Calculated properties

At the HSE06 on r2SCAN geometries level, a Ga atom (bonded to 5 O; 3.58 Å from the defect) at an O vacancy (charge +2; the missing O was bonded to 2 In and 1 Ga; nearest metals In at 2.3 Å, Ga at 2.7 Å, In at 2.8 Å, Ga at 3.1 Å and Ga at 3.3 Å) in a-In–Ga–Zn–O with cation ratio In:Ga:Zn = 1:4:1 (remark: such values missed their lab check; a learned potential made the glass; the sign means little, as η is near 1) shows a ⁷¹Ga C_Q of 15.1 MHz.
At the HSE06 on r2SCAN geometries level, a Ga atom (bonded to 4 O; 3.42 Å from the defect) at an O vacancy (charge +2; the missing O was bonded to 4 Ga; nearest metals Ga at 2.1 Å, Ga at 2.1 Å, Ga at 2.3 Å, Ga at 2.4 Å and Ga at 3.1 Å) in amorphous Ga2O3 (a-Ga2O3) (remark: such values missed their lab check; a learned potential made the glass) shows a ⁷¹Ga C_Q of 12.7 MHz.
According to LAK on r2SCAN geometries, a Ga atom (with a share of the trapped electrons; neighbours O at 1.88, 1.91 and 2.04 Å; nearest metal Zn at 2.37 Å; 5.64 Å from the defect) at interstitial H (charge -1; as a hydroxyl; nearest metals Ga at 2.4 Å, Ga at 2.4 Å, Ga at 2.6 Å, Ga at 2.9 Å and Ga at 3.0 Å) in Ga-Zn-O in the amorphous phase (Ga:Zn at. ratio 2:1) (remark: such values missed their lab check; a learned potential made the glass; metals trap two of the electrons; includes a lasting rearrangement of the glass) has a ⁷¹Ga C_Q of -30.6 MHz and an asymmetry parameter of the nuclear quadrupole interaction of 0.65.
According to HSE06 on r2SCAN geometries, a Ga atom (bonded to 4 O at 1.82 to 1.88 Å) in amorphous In-Ga oxide (In:Ga = 1:2) (defect-free, quenched sample 7) (remark: such values missed their lab check; a learned potential made the glass) has a ⁷¹Ga C_Q of -20.3 MHz.
At the LAK on r2SCAN geometries level, a Ga atom (bonded to 4 O; 3.81 Å from the defect) at an O vacancy (charge +2; the missing O was bonded to 3 In and 1 Ga; nearest metals In at 2.2 Å, Ga at 2.2 Å, In at 2.3 Å, In at 2.5 Å and In at 3.3 Å) in In-Ga-O in the amorphous phase (In:Ga at. ratio 3:1) (remark: such values missed their lab check; a learned potential made the glass; the structure isn't a minimum in HSE06) shows a ⁷¹Ga C_Q of 13.3 MHz.
At the LAK on r2SCAN geometries level, a Ga atom (bonded to 5 O; 3.31 Å from the defect) at interstitial H (charge -1; as H on metal; nearest metals Ga at 1.6 Å, In at 2.0 Å, Ga at 2.7 Å, In at 2.7 Å and Ga at 3.3 Å) in amorphous In-Ga oxide (In:Ga = 1:1) (remark: such values missed their lab check; a learned potential made the glass; usually not the lowest form at this charge) shows a ⁷¹Ga C_Q of 12.0 MHz.
At the HSE06 on r2SCAN geometries level, a Ga atom (bonded to 4 O; 2.06 Å from the defect) at an O vacancy (charge 0; the missing O was bonded to 1 In and 2 Ga; nearest metals In at 1.6 Å, Ga at 1.8 Å, Ga at 2.1 Å, In at 2.9 Å and In at 3.6 Å) in a-In–Ga–Zn–O with cation ratio In:Ga:Zn = 2:3:1 (remark: such values missed their lab check; a learned potential made the glass) shows a ⁷¹Ga C_Q of -23.1 MHz.
According to HSE06 on r2SCAN geometries, a Ga atom (with a share of the trapped electrons; neighbours O at 1.87, 1.91 and 1.98 Å; nearest metal In at 2.68 Å; 1.53 Å from the defect) at an O vacancy (charge 0; the missing O was bonded to 2 In, 1 Ga and 1 Zn; nearest metals Ga at 1.5 Å, In at 2.1 Å, In at 2.6 Å, Zn at 2.9 Å and Zn at 3.0 Å) in a-In–Ga–Zn–O with cation ratio In:Ga:Zn = 3:2:1 (remark: such values missed their lab check; a learned potential made the glass) has a ⁷¹Ga C_Q of 22.0 MHz and an asymmetry parameter of the nuclear quadrupole interaction of 0.49.
According to r²SCAN, a Ga atom (bonded to 4 O at 1.79 to 1.86 Å) in a-In–Ga–Zn–O with cation ratio In:Ga:Zn = 1:3:2 (quenched structure 8, no defects) (remark: such values missed their lab check; a learned potential made the glass) has a ⁷¹Ga C_Q of -14.5 MHz and an asymmetry parameter of the nuclear quadrupole interaction of 0.35.
At the HSE06 on r2SCAN geometries level, a Ga atom (bonded to 4 O; to 5 O without the defect; 2.28 Å from the defect) at an O vacancy (charge +2; the missing O was bonded to 1 In, 1 Ga and 2 Zn; nearest metals Zn at 2.2 Å, Ga at 2.3 Å, Zn at 2.4 Å, In at 2.6 Å and Zn at 3.4 Å) in a-In–Ga–Zn–O with cation ratio In:Ga:Zn = 2:1:3 (remark: such values missed their lab check; a learned potential made the glass) shows a ⁷¹Ga C_Q of 18.3 MHz.
At the HSE06 on r2SCAN geometries level, a Ga atom (bonded to 4 O; 3.97 Å from the defect) at an O vacancy (charge +2; the missing O was bonded to 4 In; nearest metals In at 2.3 Å, In at 2.5 Å, In at 2.6 Å, Zn at 3.2 Å and In at 3.4 Å) in a-In–Ga–Zn–O with cation ratio In:Ga:Zn = 4:2:3 (remark: such values missed their lab check; a learned potential made the glass) shows a ⁷¹Ga C_Q of -16.9 MHz.
At the LAK on r2SCAN geometries level, a Ga atom (neighbours O at 1.80, 1.85 and 1.86 Å; H at 1.58 Å; nearest metal Zn at 2.98 Å; 1.58 Å from the defect) at an O vacancy with one H 2.4 Å away (charge -1; as H on metal; the missing O was bonded to 3 Ga; the metals nearest to the vacant site are Ga at 1.4 Å, Zn at 2.0 Å, Ga at 2.3 Å, Zn at 3.0 Å and Ga at 3.2 Å) in a-In–Ga–Zn–O with cation ratio In:Ga:Zn = 1:2:1 (remark: such values missed their lab check; a learned potential made the glass; metals trap two of the electrons, and in HSE06 such forms are almost never as stable as charge +1) shows a ⁷¹Ga C_Q of 9.7 MHz and an asymmetry parameter of the nuclear quadrupole interaction of 0.69.
According to HSE06 on r2SCAN geometries, a Ga atom (bonded to 5 O; 2.77 Å from the defect) at an O vacancy with one H 4.1 Å away (charge +1; as H on metal; the missing O was bonded to 3 Ga; the metals nearest to the vacant site are Ga at 2.2 Å, Ga at 2.6 Å, Ga at 2.9 Å, Ga at 3.1 Å and Ga at 3.1 Å) in In-Ga-O in the amorphous phase (In:Ga at. ratio 1:5) (remark: such values missed their lab check; a learned potential made the glass; the sign means little, as η is near 1) has a ⁷¹Ga C_Q of -15.7 MHz.
At the LAK on r2SCAN geometries level, a Ga atom (bonded to 5 O; 3.71 Å from the defect) at an O vacancy (charge +2; the missing O was bonded to 3 Ga; nearest metals Ga at 1.5 Å, Ga at 2.0 Å, Ga at 2.8 Å, Ga at 3.0 Å and Ga at 3.4 Å) in Ga-Zn-O in the amorphous phase (Ga:Zn at. ratio 5:1) (remark: such values missed their lab check; a learned potential made the glass) shows a ⁷¹Ga C_Q of 19.4 MHz.
At the r²SCAN level, a Ga atom (bonded to 4 O; 3.82 Å from the defect) at an O vacancy holding one H (charge -1; as H on metal; the missing O was bonded to 1 Ga and 2 Zn; nearest metals Zn at 1.5 Å, Zn at 2.1 Å, Ga at 2.7 Å, Ga at 2.9 Å and Ga at 3.4 Å) in Ga-Zn-O in the amorphous phase (Ga:Zn at. ratio 1:1) (remark: such values missed their lab check; a learned potential made the glass; metals trap two of the electrons) shows a ⁷¹Ga C_Q of 14.4 MHz and an asymmetry parameter of the nuclear quadrupole interaction of 0.41.
At the r²SCAN level, a Ga atom (neighbours O at 1.83, 1.85 and 1.92 Å; H at 1.58 Å; nearest metal Ga at 2.94 Å; 1.58 Å from the defect) at an O vacancy holding one H (charge -1; as H on metal; the missing O was bonded to 1 Ga and 3 Zn; nearest metals Ga at 1.8 Å, Zn at 2.0 Å, Zn at 2.0 Å, Zn at 2.6 Å and In at 3.3 Å) in amorphous In-Ga-Zn oxide (In:Ga:Zn = 1:3:6) (remark: such values missed their lab check; a learned potential made the glass; it may ionize in a larger cell; metals trap two of the electrons, and in HSE06 such forms are almost never as stable as charge +1) shows a ⁷¹Ga C_Q of 10.7 MHz and an asymmetry parameter of the nuclear quadrupole interaction of 0.72.
According to HSE06 on r2SCAN geometries, a Ga atom (bonded to 4 O at 1.80 to 1.87 Å) in Ga-Zn-O in the amorphous phase (Ga:Zn at. ratio 1:2) (quenched structure 7, no defects) (remark: such values missed their lab check; a learned potential made the glass) has a ⁷¹Ga C_Q of 15.1 MHz.
According to HSE06 on r2SCAN geometries, a Ga atom (bonded to 4 O at 1.81 to 1.89 Å) (the higher in coupling of 2 such) in amorphous In-Ga-Zn oxide (In:Ga:Zn = 1:1:4) (defect-free, quenched sample 5) (remark: such values missed their lab check; a learned potential made the glass) has a ⁷¹Ga C_Q of 12.3 MHz.